First-principles data

* Ba2Al2P2O (I4/mmm): BLYP formation energy -1.21 eV per atom
* MgPb<sub>4</sub>S<sub>5</sub> (R-3m, No. 166): SCAN+rVV10 (remark: doubtful: it includes the strain energy of another functional's geometry) formation energy -0.80 eV per atom
* Hg<sub>4</sub>ZnSeTe<sub>4</sub> (R3m, No. 160): PET-OMat-S (machine-learned potential) formation energy -0.21 eV per atom
* Mo<sub>4</sub>CoRh (F-43m, No. 216): DFT-HSE06 formation energy 0.38 eV per atom
* GeMg<sub>3</sub>O<sub>4</sub> (R-3m, No. 166): SevenNet-0 (machine-learned potential) formation energy -2.17 eV per atom
* KBiSSe (Cm): DFT-r2SCAN formation energy -0.92 eV per atom
* Sr<sub>2</sub>CuWO<sub>6</sub> (C2/m, No. 12): DFT (LDA) (remark: doubtful: it includes the strain energy of another functional's geometry) formation energy -2.71 eV per atom
* WMo<sub>2</sub>Te<sub>6</sub> (C2/m, No. 12): DFT-HSE06 (remark: doubtful: it includes the strain energy of another functional's geometry) formation energy -0.14 eV per atom
* CaPb<sub>2</sub>Te<sub>3</sub> (P-3m1, No. 164): SCAN+rVV10 formation energy -0.84 eV per atom
* RbKSc<sub>2</sub>Sb<sub>2</sub>O (I4mm, No. 107): vdW-DF-C09 (remark: doubtful: it includes the strain energy of another functional's geometry) formation energy -1.51 eV per atom
* ordered Ga<sub>0.625</sub>Al<sub>0.375</sub>Bi (R3m, No. 160): DFT-PBEsol formation energy 0.08 eV per atom
* TiSnS<sub>2</sub>Se<sub>2</sub> (C2/m, No. 12): DFT-HSE06 (remark: doubtful: it includes the strain energy of another functional's geometry) formation energy -0.81 eV per atom
* Ti4Ir2Si3Ge (Immm): PET-OMat-S (machine-learned potential) formation energy -0.84 eV per atom
* SmMn<sub>2</sub>Ga<sub>2</sub> (I4/mmm, No. 139): DFT-r2SCAN (remark: not the ground state) formation energy -0.35 eV per atom
* CoPdPt6Ni6 (Cm): MACE-MPA-0 (machine-learned potential) formation energy 0.01 eV per atom
* MoPt<sub>3</sub> (R-3m, No. 166): DFT-r2SCAN formation energy -0.18 eV per atom